Computed values

According to ωB97X-D3(BJ), the transition state of the gas-phase ligand exchange SiBr4 + SiCl4 → SiBr3Cl + SiBrCl3 (singlet path) has a Si···Br separation in the nascent bond of 2.37 angstrom and a Mayer bond order of the developing silicon–bromine bond of 0.79.
According to ωB97X-D3(BJ), the reactant complex of the gas-phase ligand exchange SiBr(CH3)3 + Al(CH3)3 → Si(CH3)4 + Al(CH3)2Br (singlet) has a scissile Si–Br bond distance of 2.28 angstrom, a Mayer bond index of the Si-Br bond that the reaction cleaves of 0.92, a scissile Al–C bond distance of 1.97 angstrom, a Mayer bond index of the Al-C bond that the reaction cleaves of 1.04, a Si-C internuclear distance for the bond formed in going from reactants to products of 4.00 angstrom and a Mayer bond order of the new Si–C bond made by the reaction of 0.00.
According to ωB97X-D3(BJ), the transition state for the gas-phase ligand-exchange reaction MoH(O)2Br + SiH4 → MoH2(O)2 + SiH3Br (along the singlet reaction coordinate) has a Si···Br separation in the nascent bond of 2.51 angstrom and a Mayer bond order of the developing silicon–bromine bond of 0.61.